BaPdAgZn (R3m), (11-20) surface, 4.5 Å film by r²SCAN+D3(BJ)-ATM -> computed E_gap 0.00 eV
InGeS₃ (No. 12) by MACE-MPA-0+D3(BJ) (machine-learned potential) -> formation energy per atom -0.47 eV atom⁻¹
ScTiMn₄ (No. 216) by PBEsol -> mean density of states in a window of roughly ±0.4 eV centred on EF 1.219 states/eV per atom, degree of spin polarisation around EF 18.10 %, largest local magnetic moment (spin contribution) 0.425 Bohr magnetons
SrAg₈Ga₄ (No. 2), Cu replacing Ag (10-fold site), 1 of 16 replaced by MACE-MPA-0 (machine-learned potential) -> substitution energy 0.15 eV
InAl4AsSb3P (Cm) by HSE06 -> mixing enthalpy with respect to Imm2 InAl₄AsSb₄ and Imm2 InAl₄AsP₄ 31.01 meV/atom
Ba2SrRuO5 (Immm) by r2SCAN -> computed E_gap 0.00 eV
AuCu4 (I4/mmm), (110) surface, 3.8 Å film by OFR2 (remark: doubtful: it includes the strain energy of another functional's geometry) -> surface energy γ 1.50 J m⁻²; vs measured: Cu0.8Au0.2 (alloy): mean surface energy 1.16 J/m² (1123 K)
Be₇FeCu₈ (No. 65), middle pair by SOGGA -> mean density of states in a window of roughly ±0.4 eV centred on EF 0.391 states/eV per atom, degree of spin polarisation around EF -34.40 %, net magnetic moment of the simulation cell (spin only) 4.103 Bohr magnetons, largest local magnetic moment (spin contribution) 2.175 Bohr magnetons
tetragonal calcium tungsten oxide, Zr replacing Ca, 25% Zr doping by DD-r²SCANH (remark: doubtful: the moment doesn't fit the electron count, so bands are partly filled on this k-mesh) -> computed max. energy gap near EF 2.941 eV, computed electronic gap between occupied and empty levels 0.000 eV, net magnetic moment of the simulation cell (spin only) 1.5 Bohr magnetons, largest local magnetic moment (spin contribution) 0.780 Bohr magnetons
CuIn₂S₂Se₂ (No. 5), As replacing Se, 1 of 10 replaced by r²SCAN+D3(BJ)-ATM -> substitution energy 1.09 eV
Ti₂TaSi₂ (No. 127) by PBEsol -> formation energy per atom -0.81 eV atom⁻¹
In₃GaSe₄ (No. 6), two-dimensional crystal, 2L by HSE06@PBE (remark: doubtful) -> E_vac − E_VBM 6.06 eV